PBEsol on HSE06 geometries run on o-HfO2 (Pca21, #29), Ta replacing Hf next to Y replacing Hf, charge -1, spin 1/2, about C1 symmetry, nucleus: O with 3 Hf at 2.13 to 2.25 Å and 1 Ta at 2.14 Å, 2.14 Å from the atom with the most spin (remark: the electron may be partly the host's own; the sign means little, as η is near 1) finished: e²qQ/h for ¹⁷O = 1.05 MHz
r2SCAN on HSE06 geometries run on m-ZrO2, Cl replacing O next to Nb replacing Zr, charge +1, spin 1/2, on the O site with 3 Zr at a mean 2.09 Å, about C1 symmetry, nucleus: O with 1 Nb at 2.03 Å and 3 Zr at 2.16 to 2.29 Å, 2.03 Å from the atom with the most spin finished: e²qQ/h for ¹⁷O = -1.12 MHz, Voronoi spin population of the atom = 0.059 electrons
HSE06 run on α-Al2O3 (R-3c, #167), Ge replacing Al next to Ge replacing Al, charge +1, spin 1/2, about C3 symmetry, nucleus: O with 2 Al at 1.85 to 1.88 Å and 1 Ge at 1.93 Å, 2.25 Å from the atom with the most spin, mean of 3 alike (remark: this charge is never the stable one; the sign means little, as η is near 1) finished: e²qQ/h for ¹⁷O = 3.27 MHz, η_EFG = 0.91